DFT results

## elementary step Si3H8* ⟶ SiH3SiH2* + SiH3* on TaSi2(10-12) (Si termination) precovered with 7.9 CH3O/nm², 1.53 nm² cell
optB88-vdW//rev-vdW-DF2 results
remark: the same calculation in rev-vdW-DF2 missed its lab check on clean surfaces' barriers; the surface itself rearranges; the layer rearranges into a lower form than its reference; an adsorbed state may be short-lived; it may split as it lands; the layer has a lower arrangement that the search missed; counts from the reactant's rearranged layer; the top may be too high, as its layer is in a higher form than the reactant's; the search may have missed a lower arrangement of the layer; may include a further rebuilding of the surface; getting through the layer probably has a higher barrier; only an estimate, as no saddle converged
energy barrier for the surface reaction from the adsorbed initial state: 1.82 eV

## SiH3Cl on Si-terminated CoSi2(111) with 3.6 preadsorbed CO per nm², 1.12 nm² cell
optB88-vdW//rev-vdW-DF2 results
remark: the same calculation in rev-vdW-DF2 missed its lab check on clean surfaces
surface binding energy of the adsorbate, E_b (negative if bound): -0.49 eV
change in E_ads with respect to the pristine surface (positive = less strongly bound): -0.13 eV

## α-quartz SiO2 (P3221), Mg on Si's site next to Mg on Si's site, in its lowest form at each charge
DFT-HSE06 results
remark: the supercell may bias an open shell's anisotropy; depends on the cell's size; not checked against measurements
Fermi level above E_V at which the stable charge state changes between 0 and -1, for a hydrostatic volume change of -1.5%: 2.980 eV
Fermi level above E_V at which the stable charge state changes between 0 and -1, for a hydrostatic volume change of +1.5%: 2.886 eV
thermodynamic transition level (0/-1) relative to the valence band maximum, uniaxial stress along [100] giving -1% strain, energetically preferred orientation: 3.044 eV
thermodynamic transition level (0/-1) relative to the valence band maximum, uniaxial stress along [100] giving +1% strain, energetically preferred orientation: 2.924 eV

## 3C-carborundum (#216), point defect S_C, charge +1, 1 unpaired electron
r2SCAN + T-matrix results
remark: not checked against measurements; the defect's scattering is probably a little low; a charged defect's resonance can depend on the cell's size; leaves out scattering by the defect's spin or reorientation; sensitive to a small gap between the defect's levels
lowest resonant phonon-scattering frequency, sharp or broad, from the scattering phase shifts: 7.5 THz

## uncovered GaN(10-10) surface, reaction NH3 → NH2* + H* (dissociative adsorption), 0.99 nm² cell
rev-vdW-DF2//r2SCAN+rVV10 results
remark: not checked against measurements
adsorption energy prior to reaction, negative for binding: -1.49 eV
E_rxn (product vs. separated reactants): -1.51 eV
E_rxn at the most stable site found (product vs. separated reactants): -1.97 eV

## non-crystalline In-Ga oxide of metal composition In:Ga = 1:1, O atom (bonded to 2 In and 1 Ga; 2.82 Å from the defect) at an O vacancy with one H 2.1 Å away (charge -1; as H on metal; the missing O was bonded to 3 Ga; the metals nearest to the vacant site are Ga at 1.7 Å, In at 1.7 Å, Ga at 2.7 Å, Ga at 3.3 Å and Ga at 3.4 Å)
DFT-r2SCAN results
remark: not checked against measurements; a learned potential made the glass; metals trap two of the electrons, and in HSE06 such forms are almost never as stable as charge +1; includes a lasting rearrangement of the glass; without the cell's charged background, about 0.2 eV higher per unit of positive charge; with the core hole its sign may differ
initial-state contribution to the O 1s binding energy shift from the average over O atoms in the defect-free film: 0.37 eV
initial-state O 1s core-level binding energy shift relative to the same atom in the defect-free structure: -0.16 eV

## a free-standing (001) film of 6 cation layers cut from monoclinic (P21/c) ZrO2, 2×1 cell, bare, doped with 1 Mg for Zr and 1 O vacancy per 54 Å² cell, dopants in the second cation layer
LDA on r2SCAN+rVV10 geometries results
remark: the same calculation in r2SCAN+rVV10 missed its lab check; the doped film is only metastable with the dopants in the middle
E_seg relative to the middle of the film (negative means favorable): -0.469 eV per Mg

## β-ZrF4(100) slab with one ZrF4 unit added, ligand transfer F* + Sn(acac)2 → acac* + SnF(acac), which hands acac to the added Zr atom (originally bonded to 6 F), 1.54 nm² cell
RPBE//r2SCAN+rVV10 results
remark: not checked against measurements; the product has a lower form
overall reaction energy, separated reactants to separated products: 0.16 eV

## the reaction Sc(N(CH3)2)3(g) + SiH3N(CH3)2(g) → ScSi(s) + 4 CH3NCH2(g) + 7/2 H2(g)
RPBE//rev-vdW-DF2 results
remark: this method missed its lab check, putting depositions too far uphill
electronic reaction energy ΔE_r: 3.61 eV
ΔG_rxn (200 °C, each gas at 1 bar): -0.54 eV
ΔG_rxn (300 °C, each gas at 1 bar): -1.26 eV
ΔG_rxn (400 °C, each gas at 1 bar): -1.99 eV

## reaction Al(CH3)Cl2* → AlCl2* + CH3* on Al/Cu-terminated θ-CuAl2(101)
r2SCAN+rVV10//rev-vdW-DF2 results
remark: the same calculation in rev-vdW-DF2 missed its lab check
energy barrier for the surface reaction from the adsorbed initial state: 0.59 eV
transition-state level on the energy profile, with the gas-phase reactant as zero: -1.04 eV

## reaction Ir(acac)3(g) + 3/4 B2H6(g) → Ir(s) + 3/2 BH2OC(CH3)(CHC(CH3)(O))(g) + 3 C2H4(g) + 3/2 CO2(g), acac: acetylacetonate
r2SCAN+rVV10//rev-vdW-DF2 results
remark: this method missed its lab check, putting depositions too far uphill
electronic reaction energy ΔE_r: 0.01 eV
ΔG_rxn (200 °C, each gas at 1 bar): -3.50 eV
ΔG_rxn (300 °C, each gas at 1 bar): -4.17 eV
ΔG_rxn (400 °C, each gas at 1 bar): -4.84 eV

## HCHO on the (0001) surface of ruthenium precovered with 5.9 chlorine atoms per nm², 1.02 nm² cell
rev-vdW-DF2 results
remark: this method missed its lab check on clean surfaces
surface binding energy of the adsorbate, E_b (negative if bound): -0.86 eV
change in E_ads with respect to the pristine surface (positive = less strongly bound): 0.53 eV

## adsorbate-free Co(0001), N atom (in C6H14N; bonded to 2 C, and to 2 Co of the surface) of the adsorbed product of the step SiH3(NiPr2) → SiH3* + NiPr2*, coverage 1.19 per nm²
PBEsol ΔSCF on r2SCAN+rVV10 geometries results
remark: its lab check passed, but had no case like this; the product may have lower forms
N 1s core-level binding energy (CLBE, Fermi-level reference, aligned to one measured peak): 397.86 eV

## amorphous In-Ga-Zn-O (In:Ga:Zn = 1:2:1), Ga atom (bonded to 4 O; 3.07 Å from the defect) at interstitial H (charge -1; as H on metal; nearest metals Zn at 1.6 Å, Ga at 1.9 Å, Ga at 3.0 Å, Ga at 3.1 Å and Ga at 3.2 Å)
LAK on r2SCAN geometries results
remark: such values missed their lab check; a learned potential made the glass; usually not the lowest form at this charge
⁷¹Ga quadrupole coupling C_Q (eQV_zz/h): 22.8 MHz

## Ge(111) with a full H monolayer, one per outermost Ge, plus 21.7 adsorbed O per nm², reaction H2O(g) → O(surface) + H2(g), 1.25 nm² cell
RPBE//r2SCAN+rVV10 results
remark: r2SCAN+rVV10 missed its lab check on metals; a rebuilt layer, which a real surface needn't reach
average reaction energy from zero to this coverage: 0.19 eV

## surface step Mo(N(CH3)2)4(NH3)* → Mo(N(CH3)2)4(NH2)* + H*, β-Mo2N(001), Mo/N termination
optB88-vdW//rev-vdW-DF2 results
remark: the same calculation in rev-vdW-DF2 missed its lab check; the barrier may be far too high, as the path may not begin at the reactant's lowest pose; only an estimate, as no saddle converged
energy barrier for the surface reaction from the adsorbed initial state: 0.48 eV